Calculated properties

* ScB3N4 in Pm, monoclinic: DFT-LDA average volume per atom 7.9 A^3/atom
* Zn2HgCdTe4 in Cm, monoclinic: r²SCAN average volume per atom 31.8 A^3/atom
* Ta2Hf3Sc in P-62m, hexagonal: MACE-MPA-0 (machine-learned potential) average volume per atom 20.9 A^3/atom
* Zr3SSe5 in P3m1, trigonal: PET-OMAD-S+D3(BJ) (machine-learned potential) average volume per atom 22.2 A^3/atom